{"compound": "Fe7Si4O16", "space_group": "P2_1/c, no. 14", "method": "PBEsol+DMFT at 600 K, paramagnetic", "remark": "probably too wide", "Eg (DMFT, paramagnetic) [eV]": 4.15}
{"compound": "MnZn3S4", "space_group": "I-42m, no. 121", "system": "double counting: following, bands: pbesol, kelvin: 600", "method": "PBEsol+DMFT at 600 K, paramagnetic", "Eg (DMFT, paramagnetic) [eV]": 2.74, "largest screened local moment along one axis from paramagnetic DMFT [μB]": 4.77, "largest instantaneous local magnetic moment along one axis from DMFT [μB]": 4.79}